{"compound": "bare Ru(0001) as against amorphous InGaZnO₄ with 6.9 × 10¹⁴ OH/cm²", "system": "initial uptake of bis(ethylcyclopentadienyl)ruthenium after the inhibitor (dimethylamino)trimethylsilane (100 Pa; a layer with a one-molecule gap in each cell wherever it stays), at 10 Pa precursor", "method": "transition-state theory on rev-vdW-DF2//r2SCAN+rVV10 (no better than guessing on published processes)", "remark": "this method missed its lab check on sticking probabilities; first steps on ideal surfaces, not a film's selectivity; one patch of a glass that a learned potential made; the slab has a lower form; this approach missed its lab check on selectivity; uptake on InGaZnO4 may be too low; uptake on Ru(0001) may be too high", "log10(R_Ru(0001)/R_InGaZnO₄) for uptake at 150 °C": 48.3, "log10(R_Ru(0001)/R_InGaZnO₄) for uptake at 250 °C": 40.1, "log10(R_Ru(0001)/R_InGaZnO₄) for uptake at 350 °C": 34.6}